Computed values

| Crystal | Symmetry | System | Functional | Remark | Substitutional energy [eV] |
|---|---|---|---|---|---|
| Bi2Au3Na2Rb | R-3m | cesium atom occupying a rubidium lattice site, 1 in 4 | r2SCAN | doubtful | -0.01 |
| Y5Sb3 | P63/mcm | lead atom occupying an antimony lattice site, 1 in 12 | HSE06 | doubtful: it includes the strain energy of another functional's geometry | 1.03 |
| Li2YScSe4 | P2/m | Pb substituting for Sc, 1 in 4 | HSE06 | doubtful: it includes the strain energy of another functional's geometry | 4.79 |
| Zr5P2Se4 | C2/m | lead atom occupying a zirconium lattice site (site 1 of 3), 1 in 15 | HSE06+D3(BJ) | - | 4.00 |
| Cu2AgPt | P4/mmm | nickel atom occupying a silver lattice site, 1 in 8 | PBEsol | - | 0.41 |
| GaZnHf4N2 | P-6m2 | mercury atom occupying a zinc lattice site, 1 in 4 | PBEsol | - | -0.26 |
| SeS | P212121 | Te substituting for Se (site 2 of 2), 1 in 16 | r2SCAN+D4 | doubtful: it includes the strain energy of another functional's geometry | 0.08 |
| AlRhY4 | F-43m | gold atom occupying a rhodium lattice site, 1 in 4 | SCAN+rVV10 | doubtful: it includes the strain energy of another functional's geometry | -0.09 |
| Heusler Co2FeGe | Fm-3m | silver atom occupying an iron lattice site, 1 in 8 | PBEsol | - | 0.94 |
| Ca5Cu2Cd | Fmmm | Li substituting for Cd, 1 in 4 | HSE06 | - | 0.86 |
| SnPdSe4 | C2/m | tellurium atom occupying a selenium lattice site (next to 2 Pd and 1 Sn), 1 in 24 | r2SCAN+D3(BJ) | - | 0.19 |
| NbO-type molybdenum mononitride | - | carbon atom occupying a nitrogen lattice site, 1 in 12 | PBEsol | - | 2.49 |